formula, symmetry, case, method, computed smallest direct gap [eV]
MgCd3S2Se2, "R3m, rhombohedral", -, PBEsol+D3(BJ), 0.761
Rb2HOBr, P21/m, -0.5% uniaxial strain along [001], DSH, 7.581
FrTl2NbS4, "I-42m, tetragonal", -, r2SCANh, 3.442
CaSnAs2O8, C2/m, on the lattice of CaSnP2O8, hybrid DFT (HSE06), 4.808